Calculated properties

1. amorphous indium gallium oxide with an atomic In:Ga ratio of 2:1, In atom (bonded to 6 O at 2.06 to 2.37 Å) (the higher in coupling of 2 such), undefected host, quenched structure no. 4: r2SCAN with semicore states (remark: such values missed their lab check, which had only other elements; a learned potential made the glass) ¹¹⁵In quadrupole coupling C_Q (eQV_zz/h) 318 MHz
2. elementary step Mo((CH3)3CN)2(N(CH3)2)2(ads) → Mo((CH3)3CN)2(CH3NCH2)(N(CH3)2)(ads) + H(ads) on CH3-precovered Mo(321) (5.4 CH3 nm⁻²), surface cell area 1.67 nm²: harmonic transition-state theory on optB88-vdW//rev-vdW-DF2 (remark: the same calculation in rev-vdW-DF2 missed its lab check on clean surfaces' barriers; the barrier may be far too high, as the path may not begin at the reactant's lowest pose; the layer rearranges into a higher form than its reference, and a lower one may exist; the search may have missed a lower arrangement of the layer; may be too fast, as any rise to the separated fragments isn't counted) base-10 logarithm of the reaction probability per incident gas molecule at 300 °C, if not blocked by the layer -8.0
3. bilayer of WSiGeN4 (N-Si-N-W-N-Ge-N from the bottom) on WSi2N4 in AbBcBbA BcCaCcB stacking, registry given bottom first, anions in caps, strained to a shared lattice constant a: rev-vdW-DF2 (remark: not checked against measurements) vacuum-aligned VBM (upper-side vacuum) -5.655 eV, conduction band minimum relative to the top vacuum level -3.953 eV
4. the reaction SiBr3CH3* → SiBr3* + CH3* on Si-terminated TiSi(210) (axes b < c < a): harmonic transition-state theory on RPBE//rev-vdW-DF2 (remark: only an estimate, as no saddle converged) log10 kb (s⁻¹ per site, unit coverages) at 300 °C 1.1, log10 γ at 300 °C, γ = reaction probability per gas-surface collision -16.3
5. the reaction RuCp2* → Ru(Cp)* + (Cp)* on Ru(10-15) precovered with 11.8 H per nm², 1.69 nm² cell: rev-vdW-DF2 (remark: this method missed its lab check on clean surfaces' barriers; it binds differently on the clean surface) transition-state energy relative to that on the clean surface, both referenced to the gas phase 1.19 eV
6. transition state of the gas-phase reaction Hf(MeCp)2(CH3)2 + cyclo[CH2SiH2CH2SiH2] → Hf(CH2SiH2CH2SiH2(cyclo[CHCHCHCHC(CH3)]))(MeCp)(CH3)2, singlet path; second reactant: a molecular model of a carbosilane ring of two Si; surface modeled: a low-k organosilicate: ωB97X-D3(BJ) (remark: another of the model's groups binds in the highest saddle, which may lie too low) Si···C separation in the nascent bond 2.42 Å, BO_Mayer(Si–C) of the forming bond 0.40
7. Si₂Ge≡Si• centre near the interface of SiO2 on Si0.75Ge0.25(110) pseudomorphically strained to Si, 0.8 Å into the Si0.75Ge0.25 from interface 2, total charge +1, reaction: Si-H + H on an anion → bare Si + H2: HSE (remark: one path at one site in one model; the H2 is bound to the site; this method missed its lab check) E(TS) − E(neutral DB) − E(H2, gas) − E(hole at Si0.75Ge0.25 VBM) 0.32 eV, FS energy vs. bare neutral DB, H2(g) and a hole at the Si0.75Ge0.25 VB edge 0.12 eV
8. amorphous oxide with a metal composition of In:Ga:Zn = 2:3:1, O atom (bonded to 1 In, 2 Ga and 1 Zn; 3.92 Å from the defect) at interstitial H (charge -1; as a hydroxyl; nearest metals Zn at 2.2 Å, In at 2.4 Å, In at 2.6 Å, In at 2.8 Å and Ga at 3.3 Å): HSE06 on r2SCAN geometries (remark: such values missed their lab check; a learned potential made the glass; metals trap two of the electrons, and in HSE06 such forms are almost never as stable as charge +1) electric quadrupole coupling constant C_Q of the O-17 nucleus 2.56 MHz
9. wet-etch acid hydrolysis of the Si-C bond of Si(OH)3-CH2F by H3O⁺ in water (cluster model of a low-κ film as made or after plasma), microsolvated by 3 extra waters, 1 mol/L etchant, associative route: ωB97M-V/C-PCM//B3LYP-D4 (remark: this method missed its lab check; probably too high, as the hydronium must stay beside the bond) complexation free energy at 25 °C (reactant complex minus separated reactants) 28.5 kJ/mol, ΔG_TS1 relative to the sum of the isolated reactants (Si–O bond making, T = 25 °C) 58.0 kJ/mol, relative Gibbs energy of the intermediate adduct (25 °C, separated reactants taken as zero) 50.5 kJ/mol, second transition-state free energy at 25 °C for silicon–carbon bond cleavage with 2 hydrogen transfers, referenced to infinitely separated reactants 193.3 kJ/mol, G_rel of the product complex (25 °C, reference: infinitely separated reactants) -66.9 kJ/mol
10. cubic SiC (3C, F-43m) with 3.12% of the carbon atoms replaced by titanium (1.5×10²¹ cm⁻³), non-SOC calculation, ordered array of charge-neutral dopants, undoped r2SCAN cell parameters, dopant point group 3m: HSE06 on r2SCAN geometries (remark: not checked against measurements) mean energy of the Ti d level in the conduction band relative to the VBM 4.15 eV, lowest energy of the titanium d level in the conduction band, referenced to the top of the valence band 4.00 eV, upper edge of the Ti d level in the conduction band relative to the VBM 4.29 eV, degree of filling of the Ti d-derived band lying in the conduction band 0.0 %, weight on the Ti site of the Ti d level in the CB 44 %
11. pseudomorphic Al0.25Ga0.75N on GaN(0001), N atom (bonded to 4 Ga at 1.98 to 2.15 Å and 1 Al at 2.21 Å; 4.9 Å from the defect's centre; 1.4 Å into the GaN from the interface at the Ga face (0001) of GaN) at an N vacancy (charge +3; 3.5 Å into the Al0.25Ga0.75N from the interface at the Ga face (0001) of GaN) in a stack: HSE06 ΔSCF (remark: atoms' shifts narrowly missed their lab check; one small model of the interface; the alloy is an ordered stand-in) N 1s XPS chemical shift relative to the average binding energy inside defect-free GaN 1.24 eV
12. amorphous gallium zinc oxide with an atomic Ga:Zn ratio of 2:1, Ga atom (neighbours O at 1.90, 1.98, 2.00 and 2.04 Å; H at 1.57 Å; nearest metal Ga at 2.89 Å; 1.57 Å from the defect) at interstitial H (charge -1; as H on metal; nearest metals Ga at 1.6 Å, Ga at 2.5 Å, Ga at 2.9 Å, Ga at 3.0 Å and Ga at 3.2 Å): HSE06 ΔSCF on r2SCAN geometries (remark: not checked against measurements; a learned potential made the glass; usually not the lowest form at this charge; without the cell's charged background, about 0.2 eV higher per unit of positive charge) Ga 2p XPS binding energy shift vs. the mean over Ga atoms in the defect-free film -0.28 eV